{"formula": "CH₃ adlayer on the Rh(111) surface", "case": "1.01 nm² cell", "xc": "RPBE//rev-vdW-DF2", "mean adsorption energy per adsorbate (negative if bound) (1.0 per nm²) [eV]": -1.41, "mean adsorption energy per adsorbate (negative if bound) (3.0 per nm²) [eV]": -1.37, "mean adsorption energy per adsorbate (negative if bound) (6.0 per nm²) [eV]": -1.38, "mean adsorption energy per adsorbate (negative if bound) (7.0 per nm²) [eV]": -1.35, "mean adsorption energy per adsorbate (negative if bound) (7.9 per nm²) [eV]": -1.31, "mean adsorption energy per adsorbate (negative if bound) (8.9 per nm²) [eV]": -1.21}
{"formula": "an adlayer of CO on Co(0001)", "case": "0.85 nm² cell", "xc": "RPBE//rev-vdW-DF2", "remark": "not checked against measurements", "mean adsorption energy per adsorbate (negative if bound) (1.2 per nm²) [eV]": -1.23, "mean adsorption energy per adsorbate (negative if bound) (4.7 per nm²) [eV]": -1.22, "mean adsorption energy per adsorbate (negative if bound) (7.1 per nm²) [eV]": -1.20, "mean adsorption energy per adsorbate (negative if bound) (9.4 per nm²) [eV]": -1.18, "mean adsorption energy per adsorbate (negative if bound) (10.6 per nm²) [eV]": -1.03, "mean adsorption energy per adsorbate (negative if bound) (11.8 per nm²) [eV]": -0.94}
{"formula": "an adlayer of NO on Si-terminated CoSi2(111)", "case": "1.12 nm² cell", "xc": "rev-vdW-DF2", "remark": "not checked against measurements", "mean adsorption energy per adsorbate (negative if bound) (0.9 per nm²) [eV]": -1.74}
{"formula": "an adlayer of chd on Ru(0001)", "case": "1.02 nm² cell, chd: 1,3-cyclohexadiene", "xc": "optB88-vdW//rev-vdW-DF2", "remark": "not checked against measurements; a forced packing, past saturation", "mean adsorption energy per adsorbate (negative if bound) (3.9 per nm²) [eV]": -1.16, "mean adsorption energy per adsorbate (negative if bound) (4.9 per nm²) [eV]": -0.30}
{"formula": "an adlayer of AlF on W(110)", "case": "1.14 nm² cell", "xc": "RPBE//rev-vdW-DF2", "remark": "not checked against measurements", "mean adsorption energy per adsorbate (negative if bound) (0.9 per nm²) [eV]": -2.41, "mean adsorption energy per adsorbate (negative if bound) (7.0 per nm²) [eV]": -2.68, "mean adsorption energy per adsorbate (negative if bound) (8.8 per nm²) [eV]": -2.64, "mean adsorption energy per adsorbate (negative if bound) (10.5 per nm²) [eV]": -2.59, "mean adsorption energy per adsorbate (negative if bound) (11.4 per nm²) [eV]": -2.56, "mean adsorption energy per adsorbate (negative if bound) (12.3 per nm²) [eV]": -2.52}
{"formula": "adsorbed AlCl on the Al/Co-terminated (110) surface of CoAl", "case": "0.91 nm² cell", "xc": "rev-vdW-DF2", "remark": "not checked against measurements; lies above a mixture of thinner and denser layers in rev-vdW-DF2", "mean adsorption energy per adsorbate (negative if bound) (2.2 per nm²) [eV]": -3.01, "mean adsorption energy per adsorbate (negative if bound) (3.3 per nm²) [eV]": -3.03, "mean adsorption energy per adsorbate (negative if bound) (4.4 per nm²) [eV]": -3.06, "mean adsorption energy per adsorbate (negative if bound) (5.5 per nm²) [eV]": -3.08}
{"formula": "adsorbed CH₃ on the Si/Ti-terminated (0001) surface of Ti₅Si₃", "case": "1.44 nm² cell", "xc": "RPBE//rev-vdW-DF2", "remark": "not checked against measurements; the program warned about an electronic state", "mean adsorption energy per adsorbate (negative if bound) (6.9 per nm²) [eV]": -1.55, "mean adsorption energy per adsorbate (negative if bound) (8.3 per nm²) [eV]": -1.46}
{"formula": "NO adlayer on the Ir(111) surface", "case": "1.03 nm² cell", "xc": "optB88-vdW//rev-vdW-DF2", "remark": "lies above a mixture of thinner and denser layers in rev-vdW-DF2", "mean adsorption energy per adsorbate (negative if bound) (12.6 per nm²) [eV]": -1.82, "mean adsorption energy per adsorbate (negative if bound) (13.6 per nm²) [eV]": -1.69}
{"formula": "NO adlayer on Al-terminated Al₃Ti(110)", "case": "1.4 nm² cell", "xc": "RPBE//rev-vdW-DF2", "remark": "not checked against measurements; the surface itself rearranges", "mean adsorption energy per adsorbate (negative if bound) (4.3 per nm²) [eV]": -2.04}
{"formula": "an adlayer of NO on Mo/Si-terminated tetragonal MoSi2(110)", "case": "1.25 nm² cell", "xc": "RPBE//rev-vdW-DF2", "remark": "not checked against measurements; the surface itself rearranges", "mean adsorption energy per adsorbate (negative if bound) (12.0 per nm²) [eV]": -0.99}
{"formula": "adsorbed NH₃ on the Al/Rh-terminated (110) surface of RhAl", "case": "1.01 nm² cell", "xc": "r2SCAN+rVV10//rev-vdW-DF2", "remark": "not checked against measurements; at best metastable in rev-vdW-DF2", "mean adsorption energy per adsorbate (negative if bound) (5.9 per nm²) [eV]": -0.58}
{"formula": "C6H5C2H5 adlayer on Mo(110)", "case": "1.12 nm² cell, PhEt: ethylbenzene", "xc": "RPBE//rev-vdW-DF2", "remark": "not checked against measurements", "mean adsorption energy per adsorbate (negative if bound) (0.9 per nm²) [eV]": -0.81, "mean adsorption energy per adsorbate (negative if bound) (1.8 per nm²) [eV]": -0.63, "mean adsorption energy per adsorbate (negative if bound) (2.7 per nm²) [eV]": 0.15}